Hf2PdW [P4/mmm, No. 123], uniaxially strained by +3% along [110] by PET-OMat-S (machine-learned potential) -> energy relative to the unstrained cell 8.058 meV/atom, uniaxial stress, positive in tension 4.766 GPa